Simulation summary

| Crystal | System | Functional | Remark | Result |
|---|---|---|---|---|
| amorphous multicomponent oxide with In, Ga and Zn cations in a mole ratio of 3:1:1 | O atom (bonded to 2 In, 1 Ga and 1 Zn at 1.86 to 2.29 Å), defect-free, melt-quenched sample 1 | r2SCAN with semicore states | such values missed their lab check; a learned potential made the glass; the sign means little, as η is near 1 | ¹⁷O quadrupolar coupling constant C_Q -3.09 MHz |
| amorphous multicomponent oxide with In, Ga and Zn cations in a mole ratio of 2:1:2 | O atom (bonded to 1 In, 1 Ga and 1 Zn at 1.89 to 2.10 Å), defect-free, melt-quenched sample 2 | r2SCAN | such values missed their lab check; a learned potential made the glass | ¹⁷O quadrupolar coupling constant C_Q 5.58 MHz; asymmetry η_Q of the quadrupole coupling tensor 0.62 |
| am-InGaZnO4 | O atom (bonded to 1 In and 3 Zn; 2.77 Å from the defect) at interstitial H (charge -1; as H on metal; nearest metals In at 1.9 Å, Zn at 2.1 Å, Ga at 2.1 Å, Zn at 2.3 Å and In at 3.1 Å) | HSE06 on r2SCAN geometries | such values missed their lab check; a learned potential made the glass; usually not the lowest form at this charge | ¹⁷O quadrupolar coupling constant C_Q 3.34 MHz |
| amorphous multicomponent oxide with In, Ga and Zn cations in a mole ratio of 1:2:1 | O atom (bonded to 2 In, 1 Ga and 1 Zn; 3.90 Å from the defect) at interstitial H (charge +1; as a hydroxyl; nearest metals Ga at 2.4 Å, Zn at 2.7 Å, In at 2.7 Å, Ga at 2.8 Å and In at 3.0 Å) | LAK on r2SCAN geometries | such values missed their lab check; a learned potential made the glass | ¹⁷O quadrupolar coupling constant C_Q -1.85 MHz |
| am-In2O3 | O atom (bonded to 3 In at 2.02 to 2.42 Å), defect-free, melt-quenched sample 2 | r2SCAN | such values missed their lab check; a learned potential made the glass | ¹⁷O quadrupolar coupling constant C_Q 4.96 MHz; asymmetry η_Q of the quadrupole coupling tensor 0.40 |
| amorphous multicomponent oxide with In, Ga and Zn cations in a mole ratio of 10:1:1 | O atom (bonded to 3 In; 3.81 Å from the defect) at interstitial H (charge +1; as a hydroxyl; nearest metals In at 2.6 Å, In at 2.7 Å, In at 2.8 Å, Ga at 3.0 Å and In at 3.2 Å) | HSE06 on r2SCAN geometries | such values missed their lab check; a learned potential made the glass | ¹⁷O quadrupolar coupling constant C_Q 5.41 MHz |
| amorphous In-Ga-Zn oxide (In:Ga:Zn = 5:1:3) | O atom (bonded to 3 In and 1 Zn at 2.06 to 2.27 Å), defect-free, quenched sample 3 | LAK on r2SCAN geometries | such values missed their lab check; a learned potential made the glass | ¹⁷O quadrupolar coupling constant C_Q 2.23 MHz |
| amorphous multicomponent oxide with In, Ga and Zn cations in a mole ratio of 3:1:2 | O atom (bonded to 1 In, 1 Ga and 1 Zn; 2.91 Å from the defect) at an O vacancy holding one H (charge -1; as H on metal; the missing O was bonded to 2 In, 1 Ga and 1 Zn; nearest metals Ga at 1.9 Å, Zn at 1.9 Å, In at 2.1 Å, In at 2.3 Å and In at 3.7 Å) | HSE06 on r2SCAN geometries | such values missed their lab check; a learned potential made the glass; metals trap two of the electrons, and in HSE06 such forms are almost never as stable as charge +1 | ¹⁷O quadrupolar coupling constant C_Q 4.68 MHz |
| amorphous multicomponent oxide with In, Ga and Zn cations in a mole ratio of 2:1:3 | O atom (bonded to 2 In and 1 Ga at 1.89 to 2.07 Å), defect-free, melt-quenched sample 2 | LAK on r2SCAN geometries | such values missed their lab check; a learned potential made the glass | ¹⁷O quadrupolar coupling constant C_Q 4.15 MHz |
| amorphous In-Ga-Zn oxide (In:Ga:Zn = 1:1:2) | O atom (bonded to 2 Ga and 2 Zn; to 2 Ga and 1 Zn without the defect; 3.51 Å from the defect) at an O vacancy (charge +2; the missing O was bonded to 1 In and 2 Ga; nearest metals In at 2.2 Å, Ga at 3.0 Å, Ga at 3.0 Å, Zn at 3.1 Å and Ga at 3.4 Å) | r2SCAN | such values missed their lab check; a learned potential made the glass | ¹⁷O quadrupolar coupling constant C_Q -4.53 MHz; asymmetry η_Q of the quadrupole coupling tensor 0.60 |
| amorphous In-Ga-Zn oxide (In:Ga:Zn = 1:3:2) | O atom (bonded to 1 In and 2 Ga; 3.03 Å from the defect) at an O vacancy holding one H (charge -1; as H on metal; the missing O was bonded to 2 In and 1 Ga; nearest metals Ga at 1.8 Å, In at 1.8 Å, In at 2.0 Å, Ga at 3.2 Å and Ga at 3.2 Å) | HSE06 on r2SCAN geometries | such values missed their lab check; a learned potential made the glass; it may ionize in a larger cell; metals trap two of the electrons, and in HSE06 such forms are almost never as stable as charge +1 | ¹⁷O quadrupolar coupling constant C_Q 5.72 MHz |
| amorphous multicomponent oxide with In, Ga and Zn cations in a mole ratio of 2:2:1 | O atom (bonded to 3 Ga; 2.34 Å from the defect) at interstitial H (charge -1; as a hydroxyl; nearest metals Zn at 2.5 Å, Ga at 2.5 Å, In at 2.7 Å, Ga at 2.8 Å and Ga at 2.8 Å) | LAK on r2SCAN geometries | such values missed their lab check; a learned potential made the glass; metals trap two of the electrons, and in HSE06 such forms are almost never as stable as charge +1 | ¹⁷O quadrupolar coupling constant C_Q 5.53 MHz |
| amorphous In-Zn oxide (In:Zn = 2:1) | O atom (bonded to 2 In and 1 Zn; 2.61 Å from the defect) at interstitial H (charge +1; as a hydroxyl; nearest metals Zn at 2.7 Å, In at 2.7 Å, In at 2.9 Å, Zn at 3.0 Å and In at 3.2 Å) | HSE06 on r2SCAN geometries | such values missed their lab check; a learned potential made the glass | ¹⁷O quadrupolar coupling constant C_Q 5.45 MHz |
| amorphous multicomponent oxide with In, Ga and Zn cations in a mole ratio of 2:1:1 | O atom (bonded to 3 In and 1 Ga at 1.87 to 2.53 Å), defect-free, melt-quenched sample 2 | HSE06 on r2SCAN geometries | such values missed their lab check; a learned potential made the glass | ¹⁷O quadrupolar coupling constant C_Q 2.64 MHz |
| amorphous multicomponent oxide with In, Ga and Zn cations in a mole ratio of 5:1:6 | O atom (bonded to 1 In and 3 Zn at 1.96 to 2.15 Å), defect-free, melt-quenched sample 4 | r2SCAN with semicore states | such values missed their lab check; a learned potential made the glass | ¹⁷O quadrupolar coupling constant C_Q -2.47 MHz |
| amorphous In-Ga-Zn oxide (In:Ga:Zn = 1:1:4) | O atom (of a hydroxyl; neighbours Zn at 1.98 Å (which has 4 O), In at 2.06 Å (5 O); H at 0.985 Å; 0.99 Å from the defect) at interstitial H (charge +1; as a hydroxyl; nearest metals Zn at 2.3 Å, Ga at 2.5 Å, Zn at 2.5 Å, In at 2.6 Å and Zn at 2.9 Å) | HSE06 on r2SCAN geometries | such values missed their lab check; a learned potential made the glass; includes a lasting rearrangement of the glass; the sign means little, as η is near 1 | ¹⁷O quadrupolar coupling constant C_Q -4.93 MHz; asymmetry η_Q of the quadrupole coupling tensor 0.94 |
| amorphous multicomponent oxide with In, Ga and Zn cations in a mole ratio of 4:2:3 | O atom (bonded to 2 In, 1 Ga and 1 Zn; 2.83 Å from the defect) at an O vacancy holding two H (charge 0; as two H on metals; the missing O was bonded to 3 In; nearest metals In at 2.0 Å, In at 2.2 Å, In at 2.3 Å, Ga at 3.0 Å and Zn at 3.1 Å) | LAK on r2SCAN geometries | such values missed their lab check; a learned potential made the glass | ¹⁷O quadrupolar coupling constant C_Q -2.70 MHz |
| a-InZnO (In:Zn = 1:3) | O atom (bonded to 4 Zn; 3.51 Å from the defect) at an O vacancy (charge 0; the missing O was bonded to 1 In and 3 Zn; nearest metals Zn at 1.6 Å, Zn at 1.8 Å, In at 1.9 Å, Zn at 3.1 Å and Zn at 3.2 Å) | LAK on r2SCAN geometries | such values missed their lab check; a learned potential made the glass; it may ionize in a larger cell | ¹⁷O quadrupolar coupling constant C_Q -3.17 MHz |
| a-InGaO (In:Ga = 2:1) | O atom (bonded to 3 In and 1 Ga; 3.97 Å from the defect) at interstitial H (charge -1; as a hydroxyl; nearest metals In at 2.4 Å, In at 2.5 Å, In at 2.6 Å, Ga at 2.8 Å and In at 3.1 Å) | r2SCAN | such values missed their lab check; a learned potential made the glass; the structure isn't a minimum in HSE06; it may ionize in a larger cell; metals trap two of the electrons, and in HSE06 such forms are almost never as stable as charge +1 | ¹⁷O quadrupolar coupling constant C_Q -2.03 MHz; asymmetry η_Q of the quadrupole coupling tensor 0.68 |
| a-InZnO (In:Zn = 1:1) | O atom (bonded to 2 In and 2 Zn at 1.96 to 2.23 Å), defect-free, melt-quenched sample 3 | r2SCAN | such values missed their lab check; a learned potential made the glass | ¹⁷O quadrupolar coupling constant C_Q 1.88 MHz; asymmetry η_Q of the quadrupole coupling tensor 0.68 |
| am-Ga2O3 | O atom (bonded to 3 Ga; 1.85 Å from the defect) at an O vacancy (charge +2; the missing O was bonded to 3 Ga; nearest metals Ga at 1.8 Å, Ga at 2.2 Å, Ga at 2.4 Å, Ga at 2.4 Å and Ga at 3.2 Å) | LAK on r2SCAN geometries | such values missed their lab check; a learned potential made the glass; includes a lasting rearrangement of the glass | ¹⁷O quadrupolar coupling constant C_Q 5.98 MHz |
| amorphous multicomponent oxide with In, Ga and Zn cations in a mole ratio of 1:4:1 | O atom (bonded to 1 In and 2 Ga; 2.79 Å from the defect) at interstitial H (charge -1; as H on metal; nearest metals In at 1.9 Å, In at 2.0 Å, Zn at 2.8 Å, In at 2.9 Å and Ga at 3.2 Å) | r2SCAN | such values missed their lab check; a learned potential made the glass; usually not the lowest form at this charge | ¹⁷O quadrupolar coupling constant C_Q 4.61 MHz; asymmetry η_Q of the quadrupole coupling tensor 0.34 |
| a-GaZnO (Ga:Zn = 1:2) | O atom (bonded to 1 Ga and 3 Zn at 1.87 to 2.47 Å), defect-free, melt-quenched sample 2 | HSE06 on r2SCAN geometries | such values missed their lab check; a learned potential made the glass | ¹⁷O quadrupolar coupling constant C_Q -3.67 MHz |